First-principles data

Calculations on the [010]-tilt symmetric (203) grain boundary in WSi₂ (C11b structure) with r²SCAN (remark: a lower structure may exist) yield a minimum Si-Si distance of 2.23 angstrom, a d_min(Si-W) of 2.42 angstrom and a minimum W-W distance of 3.06 angstrom.
With HSE, we obtain for chlorine substituting for oxygen in amorphous indium gallium zinc oxide (In:Ga:Zn = 1:1:4) (site: O, original coordination: 2 Ga (1.85, 1.85 Å) + 1 Zn (1.92 Å), Fermi level: CBM, reference states: ½Cl₂ and ½O₂) (remark: a learned potential made the glass; not checked against measurements; one site in one model) a formation energy at charge +1 of 2.44 eV.
Calculations on the step Al(N(CH₃)₃)* → Al* + N(CH₃)₃* on the (110) face of RhAl, Al/Rh-terminated with RPBE//rev-vdW-DF2 (remark: this method puts whole depositions too far uphill) yield a ΔE_rxn (species adsorbed separately) of 0.79 eV.
With LAK + Landauer transport, we obtain for Si at the Σ3 (111)[1-10] symmetric tilt grain boundary in bcc Mo (substituting for Mo, 5.82 solute atoms per nm²) (remark: the same calculation in r2SCAN missed its lab check on pure metals' clean boundaries) a ΔγGB (specific resistance change from the clean GB) of 0.904 fΩ m², a resistance–area product (RA) of 1.71 fΩ m², a 1 − T̄ (T̄ = mean electron transmission probability) of 66.5 % and an area-normalized Landauer conductance of 0.3893 ×10¹⁵ S/m².
With r2SCAN on HSE06 geometries, we obtain for the complex formed by interstitial H and an O interstitial in HfZrO₄ (space group Pc, #7) (polar orthorhombic phase, Hf and Zr in alternate (001) planes, charge 0, spin 1/2, about C1 symmetry, nucleus: O with 1 H at 0.99 Å, 1 Hf at 2.14 Å and 2 Zr at 2.22 to 2.39 Å, part of the defect, 2.3 Å from the atom with the most spin) (remark: this charge is never the stable one) an electric quadrupole interaction constant eQV_zz/h of O-17 of -4.61 MHz and a spin density integrated over the atom's Voronoi cell of 0.017 electrons.
With r2SCAN+rVV10, we obtain for AlEt3 adsorbed on TiN(111), with a full layer of O in the places of the next N, and H on one O in three (coverage 1.08 per nm², intact) (remark: an idealized termination) a shortest bond from adsorbate Al to surface O of 1.91 angstrom and a largest change in Al-C bond length on adsorption of 0.051 angstrom.
With r2SCAN+rVV10, we obtain for wurtzite-type Ga₀.₇₅Sc₀.₂₅N with lanthanum substituted on 16.7% of the cation sites (stress-free, Ga₂₈Sc₁₂La₈N₄₈ SQS supercell, one configuration) a mean Born effective charge of Ga, ⊥ c of 2.74 e, a mean Z*zz of Ga (z ∥ c) of 2.80 e, a mean Born effective charge of La, ⊥ c of 3.89 e, a mean Z*zz of La (z ∥ c) of 4.00 e, a mean Born effective charge of Sc, ⊥ c of 3.11 e and a mean Z*zz of Sc (z ∥ c) of 3.39 e.
With r2SCAN+rVV10, we obtain for a 6-atom Pd cluster on bare monoclinic HfO2(-111) (unreacted with the surface) (remark: this method missed its lab check; rests on an intact structure that is metastable against reacting with the surface) an energy of the heaped or upright form less the flat-lying form of -0.59 eV.
With r2SCAN+rVV10, we obtain for the CF₂ adsorption complex on clean Ru(0001) (molecular adsorbate, areal density 0.99 nm⁻²) (remark: this method missed its lab check) an adsorption energy (negative if bound) of -2.90 eV.
Calculations on the Mg + Ar system (two neutral atoms in free space) (head-on approach along the lowest potential curve found, at the stated c.m. energy) with scalar-relativistic MP2 (remark: not checked against measurements) yield a closest-approach distance at 1 eV of 2.309 angstrom, a closest-approach distance at 3 eV of 1.884 angstrom, a closest-approach distance at 10 eV of 1.526 angstrom, a closest-approach distance at 30 eV of 1.233 angstrom, a closest-approach distance at 100 eV of 0.884 angstrom and a closest-approach distance at 300 eV of 0.620 angstrom.
Calculations on the gas-phase dissociative ionization e⁻ + RuCpMe(CO)2 → RuCp(CO)2⁺ + CH3 + 2 e⁻ with B2GP-PLYP-D3(BJ)//ωB97X-D3(BJ) (remark: not checked against measurements) yield a thermochemical threshold at 0 K of 9.31 eV.
With CCSD(T)//ωB97X-D3(BJ), we obtain for the gas-phase dissociation SnMe3F → SnMe2F + CH3 (remark: not checked against measurements) a bond cleavage energy at 0 K of 3.01 eV.
With r²SCAN, we obtain for an O atom (neighbours Ga at 1.84 Å (which has 4 O), Ga at 1.85 Å (3 O), Zn at 1.93 Å (4 O); 3.35 Å from the defect) at an O vacancy holding one H (charge 0; as H on metal; the missing O was bonded to 2 Ga and 1 Zn; nearest metals Zn at 1.8 Å, Ga at 1.9 Å, Ga at 1.9 Å, Zn at 3.2 Å and In at 3.3 Å) in amorphous InGaZnO₄ (remark: not checked against measurements; a learned potential made the glass; it may ionize in a larger cell; this form is never the stable one in HSE06) an A_iso(¹⁷O) of -66.8 MHz, a ¹⁷O hyperfine tensor eigenvalue closest to zero of -53.3 MHz, a ¹⁷O hyperfine coupling Ayy (intermediate-magnitude principal value) of -53.6 MHz and an oxygen-17 principal hyperfine parameter A of largest magnitude of -93.5 MHz.
With GGA-PBEsol, we obtain for perovskite SrTiO3 with 1 Hf for Ti in 4 formula units ((111) film at -2% biaxial strain, space group P1, pseudocubic axes a ≤ b ≤ c, single domain at 0 K and fixed strain) (remark: the same calculation in r2SCAN+rVV10 missed its lab check; for one orientation of the dopants; seems to include a switch that may be irreversible; the cell is polar, so this may be a frozen ferroelectric's response; r2SCAN+rVV10 missed a lab check of how strain shifts anatase's soft mode; omits the quantum motion that keeps real SrTiO3 non-polar) an induced out-of-plane polarisation at a field of 1 MV/cm, in the softer sense of 17.19 μC/cm² and a capacitive energy density at 1 MV/cm (E ⊥ film plane, softer bias direction) of 5.82 J/cm³.
With r2SCAN+rVV10, we obtain for pyrrole adsorbed on amorphous Si3N4 with 4.3 NH2 and 4.3 NH per nm² (molecular adsorbate, areal density 0.86 nm⁻²) (remark: one small patch, and a learned potential made the glass; the surface is metastable, as it has a lower form) a closest H···N hydrogen-bonding contact from adsorbate N-H to the acceptor N of 2.04 angstrom and a largest change in N-H bond length on adsorption of 0.019 angstrom.
Calculations on SiH₂OH* dissociation to SiHOH* + H* at the (110) surface of tungsten with r2SCAN+rVV10//rev-vdW-DF2 (remark: not checked against measurements) yield a ΔE_rxn (species adsorbed separately) of -0.48 eV.